Relaxed structures from a DFT study of Cl on C's site at the Si core of the basal 90° Shockley partial in SiC (P63mc)

They can include metastable forms and reference structures, such as a clean host or a free molecule. Learned potentials proposed many of the starting structures, and made any amorphous part.

The defect in the dipole's cell (C447ClSi448, charge +3), relaxed in r2SCAN:
896
Lattice="19.5527 -20.1928 -1.5565 17.7566 20.1928 1.5522 0 0 12.3107" pbc="T T T"
Si 8.977 -2.387 -0.185
C 8.891 -5.504 -0.063
C 17.587 -17.961 -0.013
Si 19.383 -17.336 -0.008
C 19.458 -15.446 -0.01
Si 15.943 -14.788 -0.011
Si 21.248 -14.822 -0.011
C 15.97 -12.903 -0.011
C 21.284 -12.92 -0.013
Si 14.206 -12.271 -0.012
Si 19.513 -12.286 -0.012
Si 24.852 -12.318 -0.018
C 14.204 -10.401 -0.013
C 19.52 -10.395 -0.011
C 24.864 -10.401 -0.012
Si 12.428 -9.788 -0.014
Si 17.74 -9.764 -0.011
Si 23.079 -9.761 -0.011
Si 28.432 -9.79 -0.012
C 12.411 -7.917 -0.019
C 17.719 -7.873 -0.01
C 23.072 -7.846 -0.009
C 28.443 -7.848 -0.006
Si 8.884 -7.352 -0.035
Si 14.169 -7.282 -0.012
Si 30.25 -7.284 0.002
Si 19.484 -7.242 -0.009
Si 24.846 -7.211 -0.004
C 14.128 -5.406 -0.009
C 19.431 -5.351 -0.008
C 24.824 -5.288 -0.004
C 30.279 -5.325 -0.002
Si 10.645 -4.887 -0.02
Si 5.416 -4.812 -0.021
Si 15.869 -4.748 -0.006
Si 21.188 -4.707 -0.007
Si 32.117 -4.719 -0.006
Si 26.599 -4.641 0.045
C 10.654 -3.057 -0.009
C 5.497 -2.926 -0.019
C 15.769 -2.857 0.001
C 21.072 -2.809 -0.008
C 32.224 -2.8 -0.004
Si 13.983 -2.255 0.003
Si 3.801 -2.237 0.01
Si 19.245 -2.195 -0.004
Si 24.524 -2.094 0.038
C 13.781 -0.367 0.027
C 19.043 -0.31 -0.001
C 36.022 -0.301 -0.005
C 26.52 -2.698 0.126
C 4.061 -0.345 0.071
Si 5.94 0.243 0.123
Si 11.988 0.226 0.07
Si 30.606 -2.012 0.266
Si 27.135 0.562 0.396
Si 9.406 0.202 1.201
C 8.076 -3.028 1.362
Si 25.048 0.549 1.417
C 8.967 2.094 1.413
C 20.238 -17.978 1.533
C 22.122 -15.465 1.529
C 16.808 -15.43 1.527
Si 23.923 -14.853 1.522
Si 18.589 -14.804 1.527
C 13.325 -12.881 1.528
C 18.624 -12.911 1.527
C 23.954 -12.94 1.522
Si 16.857 -12.278 1.527
Si 22.178 -12.297 1.526
C 11.549 -10.41 1.526
C 16.859 -10.397 1.527
C 22.19 -10.394 1.528
C 27.539 -10.414 1.525
Si 9.772 -9.805 1.523
Si 15.083 -9.774 1.527
Si 20.405 -9.763 1.528
Si 25.758 -9.764 1.526
C 9.765 -7.943 1.511
C 15.062 -7.893 1.525
C 20.389 -7.862 1.53
C 25.762 -7.831 1.529
Si 11.529 -7.324 1.525
Si 16.82 -7.256 1.529
Si 22.159 -7.229 1.531
Si 27.545 -7.204 1.54
C 6.26 -5.456 1.515
C 11.509 -5.465 1.529
C 16.769 -5.371 1.532
C 22.113 -5.331 1.532
C 27.56 -5.262 1.546
Si 8.033 -4.877 1.457
Si 13.24 -4.787 1.529
Si 18.518 -4.726 1.532
Si 23.876 -4.682 1.54
Si 29.384 -4.678 1.546
C 2.899 -2.871 1.541
C 13.166 -2.897 1.541
C 18.404 -2.833 1.536
C 29.471 -2.763 1.538
Si 6.379 -2.358 1.525
Si 11.395 -2.312 1.525
Si 16.599 -2.216 1.542
Si 21.899 -2.169 1.543
C 21.674 -0.289 1.535
C 33.381 -0.278 1.507
Si 19.871 0.334 1.543
Si 35.19 0.347 1.529
Si 29.923 0.434 1.546
C 14.378 2.177 1.55
C 19.715 2.224 1.543
Si 5.188 2.795 1.544
Si 10.752 2.752 1.515
Si 16.146 2.821 1.546
Si 21.453 2.875 1.543
Si 31.865 2.908 1.547
C 5.25 4.697 1.535
C 10.687 4.657 1.531
C 16.065 4.712 1.543
C 21.39 4.754 1.546
C 31.921 4.783 1.543
Si 7.058 5.301 1.509
Si 12.469 5.308 1.539
Si 17.833 5.356 1.543
Si 28.423 5.465 1.547
C 7.077 7.227 1.527
C 12.445 7.222 1.541
C 17.798 7.251 1.543
C 23.116 7.287 1.548
C 28.425 7.323 1.541
Si 10.656 7.838 1.539
Si 16.014 7.865 1.543
Si 21.339 7.891 1.545
Si 26.649 7.921 1.548
C 10.661 9.764 1.543
C 16.01 9.763 1.544
C 21.329 9.767 1.542
C 26.644 9.777 1.538
Si 14.236 10.39 1.545
Si 19.561 10.396 1.543
Si 24.868 10.386 1.54
C 14.257 12.305 1.548
C 19.575 12.287 1.544
C 24.867 12.251 1.535
Si 16.053 12.923 1.547
Si 21.353 12.899 1.542
C 16.105 14.822 1.549
C 21.395 14.781 1.543
Si 17.91 15.448 1.55
C 23.743 -2.784 1.556
Si 33.187 -2.166 1.563
Si 27.659 -2.069 1.62
C 11.154 -0.422 1.592
C 1.353 -0.316 1.551
C 16.384 -0.331 1.559
Si 3.164 0.304 1.567
Si 14.562 0.284 1.583
C 3.358 2.195 1.551
C 30.082 2.3 1.558
C 24.9 2.395 1.551
Si 26.65 3.006 1.605
C 26.661 4.851 1.573
Si 23.138 5.414 1.553
C 18.02 17.346 1.555
Si 16.287 17.999 1.553
C 28.158 -0.233 1.728
C 6.75 -0.523 1.757
C 8.28 -0.527 2.472
Si 8.811 -2.359 2.906
Si 8.884 -7.339 3.045
C 8.88 -5.48 3.02
Si 10.619 -4.832 3.049
C 24.398 -0.235 3.004
C 30.827 -0.244 3.014
Si 7.944 2.715 2.971
C 7.955 4.64 3.026
C 17.58 -17.961 3.065
Si 19.377 -17.336 3.069
C 19.455 -15.446 3.067
Si 15.953 -14.775 3.066
Si 21.245 -14.821 3.066
C 15.977 -12.896 3.067
C 21.283 -12.919 3.065
Si 14.209 -12.272 3.068
Si 19.511 -12.286 3.066
Si 24.855 -12.317 3.058
C 14.206 -10.403 3.066
C 19.519 -10.395 3.067
C 24.867 -10.399 3.064
Si 12.431 -9.792 3.064
Si 17.739 -9.766 3.067
Si 23.082 -9.759 3.066
Si 28.434 -9.773 3.066
C 12.417 -7.927 3.059
C 17.718 -7.874 3.068
C 23.076 -7.843 3.068
C 28.445 -7.832 3.075
Si 14.171 -7.283 3.063
Si 19.483 -7.243 3.069
Si 24.853 -7.204 3.07
Si 30.239 -7.222 3.081
C 14.131 -5.407 3.064
C 19.43 -5.352 3.071
C 24.832 -5.286 3.069
C 30.27 -5.293 3.084
Si 5.417 -4.818 3.064
Si 15.869 -4.746 3.071
Si 21.188 -4.709 3.072
Si 32.103 -4.705 3.078
Si 26.615 -4.622 3.082
C 5.503 -2.941 3.072
C 10.576 -2.938 3.056
C 15.765 -2.854 3.078
C 21.065 -2.816 3.077
C 32.2 -2.802 3.082
C 26.577 -2.685 3.076
Si 3.797 -2.247 3.08
Si 13.974 -2.248 3.085
Si 19.244 -2.197 3.077
Si 24.666 -2.111 3.05
Si 30.438 -2.102 3.109
C 13.694 -0.367 3.14
C 3.979 -0.349 3.11
C 19.034 -0.314 3.075
C 36.015 -0.3 3.077
Si 5.773 0.24 3.146
Si 0.523 0.326 3.095
Si 17.233 0.313 3.087
Si 22.53 0.369 3.053
Si 32.579 0.375 3.056
C 6.072 2.131 3.067
C 11.66 2.118 3.086
C 17.063 2.205 3.082
C 22.346 2.251 3.082
C 32.713 2.259 3.076
C 27.522 2.38 3.147
Si 2.497 2.832 3.093
Si 13.449 2.779 3.09
Si 18.814 2.847 3.08
Si 24.057 2.94 3.104
Si 34.495 2.879 3.077
Si 29.271 3.015 3.095
C 13.375 4.679 3.081
C 18.736 4.732 3.081
C 24.026 4.805 3.101
C 29.298 4.856 3.082
Si 9.759 5.271 3.065
Si 15.155 5.332 3.082
Si 20.493 5.379 3.083
Si 31.07 5.445 3.082
Si 25.776 5.453 3.108
C 9.758 7.204 3.076
C 15.123 7.237 3.082
C 20.461 7.265 3.083
C 25.768 7.314 3.091
Si 13.336 7.849 3.082
Si 7.978 7.851 3.071
Si 18.682 7.878 3.082
Si 23.991 7.909 3.086
Si 29.309 7.924 3.081
C 13.336 9.761 3.084
C 18.674 9.765 3.082
C 23.984 9.772 3.08
Si 11.56 10.393 3.088
Si 16.903 10.395 3.083
Si 22.213 10.393 3.081
C 11.58 12.326 3.098
C 16.923 12.296 3.085
C 22.219 12.271 3.08
Si 13.382 12.934 3.089
Si 18.709 12.916 3.084
Si 23.994 12.87 3.073
C 13.422 14.844 3.09
C 18.761 14.807 3.087
Si 20.551 15.427 3.085
Si 15.246 15.459 3.09
C 15.362 17.36 3.094
Si 18.93 17.981 3.095
Si 11.817 0.217 3.187
Si 27.868 0.577 3.448
Si 8.343 0.211 4.293
C 8.061 -3.008 4.496
Si 29.969 0.557 4.468
C 8.797 2.08 4.503
C 20.237 -17.976 4.606
C 22.122 -15.463 4.603
C 16.806 -15.432 4.605
Si 23.922 -14.851 4.596
Si 18.588 -14.805 4.607
C 13.322 -12.887 4.606
C 18.623 -12.911 4.606
C 23.954 -12.937 4.597
Si 16.857 -12.277 4.606
Si 22.179 -12.296 4.602
C 11.549 -10.41 4.603
C 16.859 -10.397 4.606
C 22.191 -10.393 4.604
C 27.539 -10.411 4.6
Si 9.773 -9.806 4.598
Si 15.083 -9.772 4.605
Si 20.407 -9.761 4.605
Si 25.759 -9.76 4.603
C 9.766 -7.945 4.584
C 15.06 -7.891 4.604
C 20.392 -7.859 4.607
C 25.762 -7.829 4.608
Si 11.528 -7.322 4.589
Si 16.82 -7.256 4.606
Si 22.165 -7.224 4.607
Si 27.541 -7.187 4.613
C 6.261 -5.462 4.597
C 11.507 -5.459 4.582
C 16.768 -5.372 4.609
C 22.124 -5.323 4.609
C 27.537 -5.242 4.626
Si 8.024 -4.868 4.556
Si 13.246 -4.798 4.603
Si 18.517 -4.727 4.61
Si 23.895 -4.669 4.607
Si 29.341 -4.617 4.609
C 2.904 -2.866 4.621
C 13.18 -2.919 4.613
C 18.4 -2.834 4.613
C 23.807 -2.764 4.6
C 29.34 -2.636 4.603
Si 11.414 -2.365 4.626
Si 6.383 -2.299 4.608
Si 16.599 -2.217 4.617
Si 21.931 -2.168 4.603
Si 33.159 -2.168 4.608
C 1.371 -0.316 4.641
C 16.397 -0.331 4.624
C 21.682 -0.291 4.581
C 33.372 -0.279 4.606
Si 14.587 0.286 4.64
Si 19.875 0.332 4.603
Si 35.179 0.346 4.616
Si 25.103 0.398 4.6
C 3.373 2.19 4.634
C 14.393 2.18 4.623
C 19.713 2.222 4.617
C 24.952 2.288 4.633
C 30.141 2.397 4.62
Si 10.682 2.68 4.599
Si 5.208 2.781 4.628
Si 16.154 2.824 4.621
Si 21.45 2.872 4.618
Si 31.895 2.948 4.616
C 10.654 4.617 4.61
C 5.258 4.687 4.615
C 16.069 4.714 4.62
C 21.389 4.754 4.621
C 26.66 4.836 4.649
C 31.941 4.812 4.618
Si 7.065 5.289 4.588
Si 12.451 5.289 4.616
Si 17.835 5.357 4.62
Si 23.133 5.423 4.628
Si 28.421 5.458 4.631
C 7.08 7.22 4.605
C 12.436 7.213 4.618
C 17.799 7.252 4.621
C 23.113 7.293 4.624
C 28.424 7.319 4.623
Si 10.653 7.842 4.616
Si 16.015 7.866 4.62
Si 21.337 7.894 4.622
Si 26.649 7.92 4.626
C 10.658 9.767 4.621
C 16.01 9.764 4.621
C 21.328 9.769 4.62
C 26.643 9.776 4.616
Si 14.236 10.394 4.622
Si 19.56 10.396 4.621
Si 24.869 10.388 4.617
C 14.258 12.307 4.625
C 19.575 12.286 4.622
C 24.868 12.256 4.612
Si 16.052 12.923 4.625
Si 21.352 12.898 4.62
C 16.105 14.822 4.627
C 21.394 14.779 4.621
Si 17.909 15.449 4.627
C 18.022 17.348 4.634
Si 16.285 17.998 4.636
Si 27.37 -2.054 4.676
C 6.597 -0.403 4.688
Si 3.193 0.299 4.667
Si 26.66 2.983 4.675
C 11.023 -0.535 4.835
C 26.888 -0.23 4.799
C 9.483 -0.556 5.513
Si 8.976 -2.387 5.971
C 17.587 -17.96 6.14
Si 19.383 -17.336 6.145
C 19.458 -15.446 6.145
Si 15.943 -14.788 6.143
Si 21.248 -14.822 6.144
C 15.97 -12.903 6.144
C 21.284 -12.92 6.142
Si 14.206 -12.271 6.144
Si 19.513 -12.286 6.143
Si 24.853 -12.315 6.135
C 14.204 -10.401 6.143
C 19.52 -10.395 6.144
C 24.865 -10.398 6.141
Si 12.428 -9.788 6.141
Si 17.74 -9.764 6.144
Si 23.081 -9.758 6.143
Si 28.434 -9.773 6.139
C 12.411 -7.917 6.136
C 17.719 -7.873 6.145
C 23.076 -7.843 6.146
C 28.445 -7.832 6.147
Si 8.884 -7.352 6.12
Si 14.169 -7.282 6.143
Si 19.484 -7.242 6.146
Si 24.853 -7.203 6.145
Si 30.238 -7.222 6.133
C 8.891 -5.504 6.092
C 14.128 -5.406 6.146
C 19.432 -5.351 6.147
C 30.268 -5.292 6.136
Si 10.645 -4.887 6.136
Si 5.416 -4.812 6.134
Si 15.869 -4.748 6.149
Si 21.19 -4.707 6.145
Si 32.096 -4.698 6.14
C 10.654 -3.057 6.146
C 5.498 -2.927 6.136
C 21.072 -2.811 6.14
C 32.18 -2.782 6.136
Si 19.247 -2.196 6.148
Si 30.399 -2.096 6.083
C 24.224 -0.256 6.104
C 36.025 -0.302 6.147
C 30.647 -0.21 6.07
Si 22.471 0.359 6.128
Si 32.515 0.387 6.118
C 11.687 2.12 6.141
Si 7.955 2.719 6.09
C 7.958 4.643 6.125
Si 9.759 5.275 6.144
Si 7.978 7.854 6.146
C 24.83 -5.283 6.153
Si 26.613 -4.619 6.183
C 15.768 -2.858 6.156
Si 13.983 -2.255 6.158
Si 3.802 -2.237 6.166
Si 24.623 -2.105 6.163
C 13.78 -0.367 6.182
C 4.062 -0.345 6.226
C 19.044 -0.312 6.151
Si 11.988 0.227 6.226
Si 0.518 0.327 6.166
Si 17.227 0.312 6.165
C 6.102 2.14 6.183
C 17.061 2.204 6.162
C 22.338 2.25 6.152
C 32.702 2.261 6.154
C 27.512 2.356 6.228
Si 2.494 2.836 6.166
Si 13.461 2.791 6.153
Si 18.814 2.844 6.158
Si 24.054 2.944 6.154
Si 34.492 2.877 6.156
Si 29.263 2.964 6.17
C 13.38 4.686 6.155
C 18.736 4.731 6.159
C 24.024 4.806 6.159
C 29.291 4.825 6.167
Si 15.157 5.335 6.157
Si 20.493 5.377 6.16
Si 25.777 5.449 6.181
Si 31.063 5.434 6.158
C 9.758 7.207 6.152
C 15.124 7.239 6.158
C 20.462 7.264 6.16
C 25.768 7.311 6.167
Si 13.336 7.851 6.156
Si 18.682 7.878 6.16
Si 23.992 7.908 6.163
Si 29.309 7.925 6.16
C 13.336 9.762 6.158
C 18.674 9.765 6.16
C 23.984 9.772 6.157
Si 11.56 10.401 6.159
Si 16.904 10.394 6.16
Si 22.213 10.392 6.158
C 11.579 12.328 6.163
C 16.924 12.295 6.162
C 22.219 12.27 6.158
Si 13.379 12.938 6.164
Si 18.709 12.916 6.161
Si 23.994 12.867 6.153
C 13.426 14.846 6.168
C 18.762 14.807 6.164
Si 20.552 15.43 6.163
Si 15.243 15.462 6.166
C 15.352 17.364 6.169
Si 18.935 17.982 6.174
C 26.572 -2.681 6.255
Si 5.94 0.243 6.278
Si 27.155 0.549 6.524
Si 9.406 0.202 7.356
C 8.076 -3.028 7.518
Si 8.033 -4.877 7.612
Si 33.195 -2.164 7.642
Si 29.917 0.437 7.646
Si 25.058 0.547 7.557
C 8.967 2.094 7.568
C 20.238 -17.977 7.688
C 22.122 -15.465 7.684
C 16.809 -15.428 7.682
Si 23.923 -14.853 7.676
Si 18.59 -14.803 7.682
C 13.325 -12.883 7.683
C 18.624 -12.91 7.682
C 23.954 -12.939 7.676
Si 16.857 -12.278 7.682
Si 22.179 -12.297 7.68
C 11.549 -10.41 7.682
C 16.859 -10.397 7.682
C 22.19 -10.394 7.681
C 27.539 -10.414 7.676
Si 9.772 -9.805 7.679
Si 15.083 -9.774 7.682
Si 20.405 -9.763 7.683
Si 25.758 -9.764 7.679
C 9.765 -7.943 7.666
C 15.062 -7.893 7.681
C 20.389 -7.862 7.685
C 25.763 -7.831 7.685
Si 11.529 -7.324 7.681
Si 16.82 -7.256 7.684
Si 22.159 -7.229 7.684
Si 27.546 -7.203 7.686
C 6.26 -5.456 7.671
C 11.509 -5.465 7.684
C 16.769 -5.372 7.687
C 22.113 -5.331 7.687
C 27.561 -5.26 7.705
Si 13.239 -4.787 7.684
Si 18.518 -4.726 7.686
Si 23.877 -4.682 7.683
Si 29.386 -4.677 7.676
C 2.899 -2.871 7.696
C 13.166 -2.897 7.697
C 18.404 -2.833 7.688
C 23.747 -2.784 7.674
C 29.474 -2.762 7.684
Si 6.379 -2.359 7.681
Si 11.395 -2.312 7.681
Si 16.599 -2.216 7.696
Si 21.902 -2.169 7.68
C 11.154 -0.422 7.747
C 1.353 -0.316 7.705
C 16.384 -0.331 7.713
C 21.674 -0.29 7.681
C 33.379 -0.276 7.65
Si 3.164 0.304 7.723
Si 14.562 0.284 7.738
Si 19.871 0.334 7.692
Si 35.19 0.348 7.675
C 3.358 2.195 7.706
C 14.377 2.177 7.705
C 19.715 2.224 7.696
C 30.082 2.302 7.709
C 24.904 2.392 7.709
Si 5.188 2.796 7.699
Si 10.752 2.753 7.67
Si 16.146 2.821 7.7
Si 21.453 2.874 7.692
Si 31.865 2.909 7.694
C 5.25 4.697 7.69
C 10.687 4.657 7.686
C 16.065 4.712 7.697
C 21.39 4.754 7.699
C 26.663 4.847 7.73
C 31.921 4.783 7.697
Si 7.058 5.303 7.663
Si 12.469 5.31 7.694
Si 17.833 5.356 7.697
Si 23.138 5.414 7.704
Si 28.423 5.464 7.704
C 7.077 7.228 7.681
C 12.444 7.224 7.696
C 17.797 7.251 7.698
C 23.116 7.287 7.701
C 28.425 7.322 7.699
Si 10.655 7.842 7.692
Si 16.014 7.866 7.698
Si 21.339 7.891 7.699
Si 26.649 7.921 7.703
C 10.658 9.767 7.695
C 16.01 9.763 7.699
C 21.33 9.767 7.698
C 26.644 9.777 7.693
Si 14.236 10.392 7.697
Si 19.561 10.396 7.699
Si 24.868 10.386 7.695
C 14.258 12.304 7.7
C 19.576 12.287 7.7
C 24.867 12.251 7.69
Si 16.052 12.922 7.7
Si 21.353 12.899 7.697
C 16.106 14.82 7.702
C 21.395 14.78 7.698
Si 17.909 15.448 7.703
C 18.024 17.345 7.708
Si 16.291 17.998 7.699
Si 27.658 -2.071 7.754
Si 26.654 3 7.756
C 6.75 -0.523 7.913
C 28.159 -0.236 7.892
C 8.279 -0.527 8.627
Si 30.664 -2.012 8.907
Si 8.811 -2.358 9.061
C 30.843 -0.217 9.139
Si 7.944 2.715 9.126
C 17.582 -17.959 9.221
Si 19.38 -17.335 9.224
C 19.455 -15.445 9.222
Si 15.953 -14.777 9.222
Si 21.246 -14.821 9.221
C 15.976 -12.897 9.222
C 21.283 -12.919 9.219
Si 14.208 -12.273 9.223
Si 19.512 -12.286 9.221
Si 24.854 -12.32 9.212
C 14.206 -10.404 9.222
C 19.52 -10.395 9.222
C 24.865 -10.402 9.217
Si 12.431 -9.792 9.219
Si 17.739 -9.766 9.222
Si 23.08 -9.762 9.22
Si 28.432 -9.789 9.216
C 12.418 -7.927 9.214
C 17.718 -7.874 9.223
C 23.073 -7.846 9.223
C 28.443 -7.847 9.227
Si 8.884 -7.339 9.2
Si 14.171 -7.283 9.218
Si 30.25 -7.283 9.213
Si 19.483 -7.243 9.223
Si 24.847 -7.211 9.22
C 8.88 -5.48 9.175
C 14.131 -5.407 9.219
C 19.43 -5.352 9.226
C 24.827 -5.29 9.226
C 30.281 -5.325 9.224
Si 5.417 -4.818 9.22
Si 10.619 -4.832 9.204
Si 15.869 -4.746 9.226
Si 21.187 -4.709 9.224
Si 32.124 -4.725 9.225
Si 26.602 -4.642 9.221
C 5.503 -2.94 9.228
C 10.576 -2.938 9.211
C 15.766 -2.854 9.233
C 21.066 -2.814 9.223
C 32.252 -2.818 9.219
C 26.526 -2.69 9.214
Si 3.797 -2.247 9.235
Si 13.974 -2.248 9.24
Si 19.242 -2.196 9.228
Si 24.582 -2.101 9.172
C 19.034 -0.313 9.227
C 36.012 -0.299 9.229
C 24.376 -0.224 9.154
Si 0.523 0.326 9.248
Si 17.233 0.313 9.24
Si 22.512 0.376 9.199
Si 32.607 0.395 9.199
C 6.072 2.131 9.222
C 11.66 2.118 9.241
C 17.063 2.205 9.237
C 22.34 2.256 9.235
C 32.719 2.267 9.229
Si 2.497 2.833 9.248
Si 13.449 2.779 9.245
Si 18.813 2.848 9.233
Si 34.501 2.884 9.23
Si 24.049 2.951 9.249
Si 29.275 3.006 9.248
C 7.955 4.64 9.181
C 13.376 4.679 9.235
C 18.736 4.733 9.235
C 29.298 4.848 9.24
Si 9.759 5.271 9.22
Si 15.155 5.331 9.237
Si 20.493 5.379 9.237
Si 31.07 5.442 9.237
C 9.758 7.204 9.229
C 15.123 7.237 9.237
C 20.462 7.265 9.237
C 25.768 7.313 9.246
Si 13.336 7.849 9.236
Si 7.978 7.851 9.223
Si 18.682 7.878 9.237
Si 23.991 7.909 9.24
Si 29.309 7.924 9.237
C 13.336 9.761 9.237
C 18.674 9.766 9.237
C 23.984 9.772 9.235
Si 11.56 10.393 9.231
Si 16.903 10.395 9.237
Si 22.212 10.393 9.236
C 11.58 12.327 9.228
C 16.923 12.296 9.24
C 22.219 12.271 9.235
Si 13.382 12.934 9.235
Si 18.709 12.916 9.239
Si 23.994 12.869 9.229
C 13.422 14.844 9.237
C 18.761 14.807 9.242
Si 20.551 15.427 9.24
Si 15.247 15.458 9.239
C 15.366 17.36 9.237
Si 18.93 17.981 9.249
C 13.695 -0.366 9.295
C 3.978 -0.349 9.265
Si 5.773 0.24 9.301
Si 11.817 0.217 9.342
C 27.524 2.37 9.308
C 24.023 4.811 9.254
Si 25.775 5.453 9.261
Si 27.857 0.566 9.589
Si 8.343 0.211 10.448
Si 29.972 0.534 10.633
C 9.766 -7.945 10.739
Si 11.528 -7.322 10.744
C 11.507 -5.459 10.737
Si 8.024 -4.868 10.711
C 8.061 -3.008 10.651
C 21.674 -0.285 10.736
C 8.797 2.08 10.658
Si 7.065 5.288 10.742
C 20.237 -17.976 10.762
C 22.122 -15.463 10.759
C 16.807 -15.431 10.761
Si 23.922 -14.852 10.752
Si 18.59 -14.804 10.762
C 13.321 -12.89 10.762
C 18.624 -12.911 10.761
C 23.954 -12.939 10.752
Si 16.857 -12.278 10.762
Si 22.178 -12.297 10.758
C 11.549 -10.41 10.758
C 16.859 -10.397 10.762
C 22.19 -10.394 10.76
C 27.537 -10.417 10.755
Si 9.773 -9.806 10.754
Si 15.083 -9.773 10.76
Si 20.406 -9.762 10.761
Si 25.752 -9.776 10.758
C 15.061 -7.891 10.759
C 20.39 -7.859 10.762
C 25.747 -7.843 10.763
Si 16.82 -7.256 10.762
Si 27.523 -7.254 10.768
Si 22.161 -7.227 10.763
C 6.261 -5.462 10.752
C 16.768 -5.371 10.764
C 22.119 -5.324 10.764
C 27.522 -5.272 10.782
Si 29.347 -5.029 10.767
Si 13.246 -4.798 10.758
Si 18.517 -4.726 10.765
Si 23.886 -4.676 10.763
C 2.901 -2.865 10.776
C 13.181 -2.919 10.768
C 18.403 -2.833 10.768
C 23.783 -2.762 10.753
Cl 29.332 -2.588 10.753
Si 11.414 -2.365 10.781
Si 6.383 -2.299 10.764
Si 16.6 -2.216 10.772
Si 21.905 -2.162 10.757
Si 33.181 -2.152 10.764
Si 26.831 -1.946 10.841
C 6.597 -0.403 10.843
C 1.368 -0.316 10.796
C 16.398 -0.331 10.779
C 33.372 -0.271 10.76
Si 3.192 0.299 10.822
Si 14.587 0.286 10.795
Si 19.867 0.335 10.757
Si 35.188 0.349 10.771
Si 25.033 0.449 10.752
C 3.372 2.19 10.79
C 14.393 2.18 10.778
C 19.709 2.224 10.772
C 24.934 2.314 10.787
C 30.144 2.372 10.776
Si 10.682 2.68 10.754
Si 5.208 2.781 10.783
Si 16.154 2.824 10.776
Si 21.445 2.876 10.772
Si 31.899 2.944 10.773
Si 26.656 2.985 10.831
C 10.655 4.617 10.765
C 5.257 4.687 10.77
C 16.069 4.714 10.775
C 21.387 4.756 10.776
C 26.658 4.835 10.803
C 31.939 4.807 10.774
Si 12.452 5.288 10.771
Si 17.836 5.357 10.775
Si 23.131 5.427 10.782
Si 28.421 5.454 10.786
C 7.08 7.219 10.759
C 12.437 7.211 10.773
C 17.799 7.252 10.776
C 23.112 7.295 10.779
C 28.424 7.316 10.778
Si 10.654 7.838 10.769
Si 16.015 7.866 10.775
Si 21.337 7.894 10.777
Si 26.649 7.92 10.781
C 10.66 9.764 10.772
C 16.01 9.764 10.776
C 21.328 9.769 10.775
C 26.644 9.775 10.771
Si 14.236 10.393 10.775
Si 19.56 10.396 10.776
Si 24.869 10.388 10.772
C 14.257 12.308 10.777
C 19.574 12.287 10.777
C 24.868 12.255 10.767
Si 16.053 12.924 10.778
Si 21.352 12.898 10.775
C 16.105 14.823 10.78
C 21.394 14.779 10.777
Si 17.91 15.45 10.781
C 18.019 17.349 10.788
Si 16.284 18 10.784
C 11.023 -0.535 10.991
C 26.819 -0.168 10.954
C 9.483 -0.556 11.668
Si 7.955 2.719 12.245
C 24.201 -0.243 12.265
C 30.679 -0.2 12.259
Si 0.518 0.328 12.323
Si 17.227 0.313 12.322
Si 22.449 0.368 12.291
Si 32.546 0.401 12.288
C 6.102 2.14 12.339
C 11.687 2.12 12.297
C 17.061 2.205 12.318
C 22.331 2.256 12.309
C 32.707 2.267 12.313
Si 2.494 2.836 12.322
Si 13.461 2.791 12.308
Si 18.813 2.845 12.315
Si 34.498 2.88 12.315
Si 24.043 2.955 12.316
Si 29.262 2.954 12.33
C 7.958 4.643 12.281
C 13.381 4.686 12.311
C 18.736 4.731 12.315
C 24.02 4.813 12.316
C 29.291 4.817 12.321
Si 9.76 5.274 12.3
Si 15.158 5.334 12.312
Si 20.493 5.378 12.317
Si 31.063 5.431 12.315
Si 25.775 5.451 12.336
C 9.759 7.206 12.307
C 15.125 7.237 12.313
C 20.462 7.264 12.316
C 25.767 7.312 12.322
Si 7.977 7.848 12.302
Si 13.338 7.847 12.311
Si 18.682 7.878 12.315
Si 23.991 7.909 12.318
Si 29.309 7.925 12.314
C 13.339 9.758 12.313
C 18.673 9.766 12.315
C 23.984 9.772 12.312
Si 11.563 10.384 12.314
Si 16.903 10.395 12.316
Si 22.212 10.392 12.314
C 11.583 12.313 12.318
C 16.923 12.296 12.317
C 22.219 12.27 12.313
Si 13.385 12.929 12.319
Si 18.709 12.917 12.317
Si 23.994 12.867 12.308
C 13.43 14.845 12.323
C 18.761 14.808 12.319
Si 20.551 15.43 12.318
Si 15.252 15.463 12.321
C 15.355 17.365 12.325
Si 18.932 17.982 12.33
C 27.506 2.355 12.381
